Simulation summary

hafnon (HfSiO4), N–Al defect pair (N_O–Al_Si), charge +3, C1 symmetry by r²SCAN -> N-O bond distance at the defect site 1.165 Å, total spin magnetic moment 1 μB
cubic Y2O3 [Ia-3], N on O's site next to Si on Y's site, charge +3, C1 symmetry by PBEsol at r²SCAN's lattice -> N-O bond distance at the defect site 1.389 Å, mean Si–O distance (defect Si to 3 O neighbours) 1.662 Å
θ-Al2O3 [C2/m], Mg on Al's site next to N on O's site, charge +1, at a 3-fold site of O, C1 symmetry by PBEsol at r²SCAN's lattice -> N-O bond distance at the defect site 1.387 Å